First-principles data

Ce-substituted Hf0.5Zr0.5O2 with the tetragonal P42/nmc structure and an Ce cation fraction of 12.5% (fully relaxed Hf14Zr14Ce4O64 supercell, one special quasi-random structure) was studied in r2SCAN+rVV10, where its pseudocubic short-axis length equals 5.109 Å, its intermediate axis length of the pseudocubic unit cell equals 5.113 Å and its largest of the three pseudocubic cell lengths equals 5.220 Å.